According to r²SCAN, Si₂BP(110) [I4̄2d, #122] has a surface energy of 1.90 J/m².
At the r²SCAN level, ZnRh₂Se₄ [Fd3̄m, #227] shows a bulk modulus of 95 GPa.